Computed values

HSE06 hybrid DFT predicts that Ca2Lu3GaSi2O12 (space group #142) has a calculated smallest direct gap of 5.46 eV.